DFT results

When a Ge dangling bond (Ge_3≡Ge•) with added H near the GeO<sub>2</sub>/Ge(110) interface (0.9 Å into the Ge from interface 1) is calculated with HSE06 (remark: one site in one model; a lower structure may be missing; not checked against measurements), the binding energy E<sub>b</sub> (> 0 if bound) with respect to the H interstitial 5.9 Å deep in Ge, for E<sub>F</sub> at the Ge VBM is 2.08 eV, the hydrogen binding energy relative to its interstitial position 5.9 Å into the germanium (Fermi energy at the centre of the Ge band gap, positive if favourable) is 2.18 eV and the energy cost of moving the bound H to an interstitial site 5.9 Å into the Ge when the Fermi level lies at the Ge conduction band minimum (CBM) is 1.56 eV.